First-principles data

| crystal | symmetry | theory | surface energy [J/m2] |
|---|---|---|---|
| (3-2-12)-oriented rhombohedral HfZr3O surface | R-3 | r2SCAN meta-GGA | 1.97 |